Calculated properties

H-terminated Si(111) (initially one H per surface Si) with 5.2 H atoms per nm² replaced by F, recoil ejection of SiF from the surface, entire SiF fragment knocked perpendicularly away from the surface, initially held by 3 Si–Si bonds with its Si atom 1.62 Å lower than the highest atom, lateral cell area 1.15 nm², 0 K by RPBE on r2SCAN geometries (remark: the same calculation in r2SCAN missed its lab check on differences between elements' cohesive energies) -> unrelaxed binding energy of SiF (cost of removal as a neutral unit, all atoms fixed) 5.29 eV